compound; case; method; remark; result
amorphous In-Ga-Zn oxide (In:Ga:Zn = 1:4:1); "O atom (bonded to 2 Ga and 1 Zn; 3.89 Å from the defect) at an O vacancy (charge +2; the missing O was bonded to 2 Ga and 1 Zn; nearest metals Ga at 2.3 Å, Zn at 2.4 Å, Ga at 2.6 Å, Ga at 3.5 Å and Ga at 3.6 Å)"; DFT (r2SCAN); "such values missed their lab check; a learned potential made the glass"; "¹⁷O NMR quadrupolar coupling parameter C_Q 5.07 MHz; ηQ 0.77"
a-InGaZnO (In:Ga:Zn = 3:1:1); "O atom (bonded to 2 In, 1 Ga and 1 Zn; 2.74 Å from the defect) at an O vacancy holding two H (charge 0; as two H on metals; the missing O was bonded to 3 In and 1 Zn; nearest metals In at 2.1 Å, In at 2.1 Å, Zn at 2.3 Å, In at 2.5 Å and Zn at 2.9 Å)"; DFT (r2SCAN); "such values missed their lab check; a learned potential made the glass"; "¹⁷O NMR quadrupolar coupling parameter C_Q -2.27 MHz; ηQ 0.85"
amorphous Ga-Zn oxide (Ga:Zn = 5:1); O atom (bonded to 2 Ga and 1 Zn at 1.82 to 2.04 Å), defect-free, quenched sample 7; r²SCAN with semicore states; "such values missed their lab check; a learned potential made the glass"; ¹⁷O NMR quadrupolar coupling parameter C_Q 6.03 MHz
indium gallium oxide (amorphous, 2 In per 1 Ga); O atom (bonded to 2 In and 1 Ga at 1.84 to 2.14 Å), melt-quench model no. 7, without defects; LAK on r²SCAN geometries; "such values missed their lab check; a learned potential made the glass"; ¹⁷O NMR quadrupolar coupling parameter C_Q 5.20 MHz
amorphous In-Ga oxide (In:Ga = 1:1); O atom (bonded to 2 In and 1 Ga at 1.91 to 2.12 Å) (the higher in coupling of 2 such), defect-free, quenched sample 8; LAK on r²SCAN geometries; "such values missed their lab check; a learned potential made the glass; the sign means little, as η is near 1"; ¹⁷O NMR quadrupolar coupling parameter C_Q -3.55 MHz
gallium zinc oxide (amorphous, 2 Ga per 1 Zn); "O atom (bonded to 3 Ga; 3.88 Å from the defect) at an O vacancy holding two H (charge +2; as one H on metal and a hydroxyl; the missing O was bonded to 2 Ga and 1 Zn; nearest metals Ga at 1.7 Å, Zn at 2.0 Å, Ga at 2.5 Å, Zn at 2.9 Å and Ga at 3.1 Å)"; DFT (r2SCAN); "such values missed their lab check; a learned potential made the glass; includes a lasting rearrangement of the glass"; "¹⁷O NMR quadrupolar coupling parameter C_Q 4.33 MHz; ηQ 0.51"
a-InGaZnO (In:Ga:Zn = 1:1:2); "O atom (bonded to 1 In and 3 Zn; 3.83 Å from the defect) at interstitial H (charge -1; as a hydroxyl; nearest metals Zn at 2.4 Å, Zn at 2.5 Å, Zn at 2.5 Å, Ga at 2.5 Å and Zn at 2.9 Å)"; HSE06 on r²SCAN geometries; "such values missed their lab check; a learned potential made the glass; it may ionize in a larger cell; metals trap two of the electrons, and in HSE06 such forms are almost never as stable as charge +1"; ¹⁷O NMR quadrupolar coupling parameter C_Q 2.55 MHz
a-InGaZnO (In:Ga:Zn = 3:2:1); "O atom (bonded to 2 In and 1 Ga; 3.12 Å from the defect) at an O vacancy (charge 0; the missing O was bonded to 3 In and 1 Ga; nearest metals In at 1.9 Å, In at 2.1 Å, In at 2.4 Å, Ga at 2.4 Å and Ga at 3.7 Å)"; LAK on r²SCAN geometries; "such values missed their lab check; a learned potential made the glass; it may ionize in a larger cell"; ¹⁷O NMR quadrupolar coupling parameter C_Q 4.82 MHz
a-InGaZnO (In:Ga:Zn = 1:3:6); "O atom (bonded to 1 Ga and 3 Zn; 3.28 Å from the defect) at an O vacancy holding one H (charge -1; as H on metal; the missing O was bonded to 2 Ga and 2 Zn; nearest metals Zn at 1.8 Å, Zn at 2.2 Å, Ga at 2.7 Å, Ga at 3.1 Å and Ga at 3.4 Å)"; HSE06 on r²SCAN geometries; "such values missed their lab check; a learned potential made the glass; it may ionize in a larger cell; metals trap two of the electrons, and in HSE06 such forms are almost never as stable as charge +1"; ¹⁷O NMR quadrupolar coupling parameter C_Q 3.56 MHz
amorphous In-Zn oxide (In:Zn = 5:1); "O atom (bonded to 3 In; to 4 In without the defect; 2.80 Å from the defect) at interstitial H (charge -1; as H on metal; nearest metals In at 1.7 Å, In at 2.5 Å, In at 3.1 Å, In at 3.3 Å and In at 3.4 Å)"; DFT (r2SCAN); "such values missed their lab check; a learned potential made the glass; usually not the lowest form at this charge; includes a lasting rearrangement of the glass"; "¹⁷O NMR quadrupolar coupling parameter C_Q 1.93 MHz; ηQ 0.28"
amorphous Ga-Zn oxide (Ga:Zn = 1:5); "O atom (neighbours Zn at 2.00 Å (which has 4 O), Zn at 2.01 Å (4 O), Zn at 2.05 Å (4 O), Zn at 2.06 Å (4 O); 2.86 Å from the defect) at an O vacancy (charge +2; the missing O was bonded to 1 Ga and 3 Zn; nearest metals Zn at 2.2 Å, Zn at 2.4 Å, Zn at 2.8 Å, Ga at 2.9 Å and Ga at 3.1 Å)"; HSE06 on r²SCAN geometries; "such values missed their lab check; a learned potential made the glass; includes a lasting rearrangement of the glass"; "¹⁷O NMR quadrupolar coupling parameter C_Q -0.90 MHz; ηQ 0.63"
a-InGaZnO (In:Ga:Zn = 2:1:2); "O atom (bonded to 1 In and 2 Ga; 3.69 Å from the defect) at interstitial H (charge +1; as a hydroxyl; nearest metals In at 2.6 Å, In at 2.7 Å, Ga at 2.7 Å, In at 2.8 Å and In at 3.0 Å)"; LAK on r²SCAN geometries; "such values missed their lab check; a learned potential made the glass"; ¹⁷O NMR quadrupolar coupling parameter C_Q 4.98 MHz
indium zinc oxide (amorphous, 1 In per 2 Zn); "O atom (bonded to 1 In and 3 Zn; 3.80 Å from the defect) at interstitial H (charge +1; as a hydroxyl; nearest metals Zn at 2.4 Å, Zn at 2.5 Å, In at 2.7 Å, In at 2.7 Å and Zn at 3.0 Å)"; HSE06 on r²SCAN geometries; "such values missed their lab check; a learned potential made the glass; the sign means little, as η is near 1"; ¹⁷O NMR quadrupolar coupling parameter C_Q 2.99 MHz
amorphous In-Ga oxide (In:Ga = 1:5); "O atom (bonded to 2 In and 1 Ga; 2.92 Å from the defect) at an O vacancy (charge 0; the missing O was bonded to 2 In and 2 Ga; nearest metals Ga at 1.0 Å, Ga at 2.2 Å, In at 2.2 Å, In at 2.8 Å and Ga at 3.2 Å)"; LAK on r²SCAN geometries; "such values missed their lab check; a learned potential made the glass"; ¹⁷O NMR quadrupolar coupling parameter C_Q 3.66 MHz
a-InGaZnO (In:Ga:Zn = 10:1:1); "O atom (bonded to 1 In and 2 Ga; 3.01 Å from the defect) at an O vacancy (charge 0; the missing O was bonded to 2 Ga and 1 Zn; nearest metals Ga at 1.5 Å, Ga at 1.7 Å, Zn at 2.1 Å, Ga at 3.2 Å and In at 3.5 Å)"; DFT (r2SCAN); "such values missed their lab check; a learned potential made the glass; it may ionize in a larger cell"; "¹⁷O NMR quadrupolar coupling parameter C_Q 6.85 MHz; ηQ 0.22"
a-InGaZnO (In:Ga:Zn = 5:1:3); "O atom (bonded to 3 In and 1 Zn; 2.69 Å from the defect) at interstitial H (charge -1; as H on metal; nearest metals Zn at 1.7 Å, In at 1.9 Å, In at 2.7 Å, In at 3.3 Å and Ga at 3.3 Å)"; DFT (r2SCAN); "such values missed their lab check; a learned potential made the glass; usually not the lowest form at this charge"; "¹⁷O NMR quadrupolar coupling parameter C_Q 2.45 MHz; ηQ 0.52"